{"formula": "pristine GaN(101̄0)", "case": "Al atom (in CH3Al; bonded to C, and to 2 N and Ga of the surface) of reacted AlMe3 (split into CH3Al (on Ga and N) and 2 × CH3 (on Ga)), areal coverage of 1.01 per square nanometer", "xc": "PBEsol ΔSCF on r2SCAN+rVV10 geometries", "remark": "not checked against measurements; other products may be lower", "Al 2p3/2 BE shift from Al bound to 3 C in gas-phase TMA [eV]": -0.20}
{"formula": "amorphous SiO₂ slab bearing 4.1 OH per square nanometer of surface", "case": "band of the Si-O stretch of OH bonded to Si (mixed with the motion of the slab's own bonds; the lower in wavenumber of 2 such; 4 modes per cell) at the reacting site before the step O-H* + O-Ru(C5H5)* → (O)2Ru* + CpH (earlier: RuCp2 binds at O-H and loses Cp as CpH), cell area 1.5 nm²", "xc": "r2SCAN+rVV10", "remark": "such values missed their lab check in r2SCAN+rVV10; one small patch, and a learned potential made the glass", "minimum harmonic wavenumber among the band's modes [cm-1]": 909, "harmonic wave number of the uppermost mode in the band [cm-1]": 970, "vibrational wavenumber (harmonic, probing field normal to the surface) [cm-1]": 956, "infrared absorption wavenumber (harmonic approx., in-plane field) [cm-1]": 922}